- Cu7Ag in P-6m2, +1.5% biaxial strain in the (10-10) plane: TPSS electronic DOS in a window of about ±0.2 eV centered on the Fermi energy 0.340 states/eV per atom
- Bi₂NbSi₂Zr in P4mm: optB88-vdW (remark: doubtful) electronic DOS in a window of about ±0.2 eV centered on the Fermi energy 0.322 states/eV per atom
- gamma′-AlPt₃: optB88-vdW electronic DOS in a window of about ±0.2 eV centered on the Fermi energy 0.716 states/eV per atom, ⟨vF⟩ 3.784 10⁵ m/s
- tantalum selenide (TaSe₂) in Fmm2, ε_biax = +2% in the (010) plane, all other strains zero: r2SCAN-L electronic DOS in a window of about ±0.2 eV centered on the Fermi energy 0.858 states/eV per atom, ⟨vF⟩ 2.413 10⁵ m/s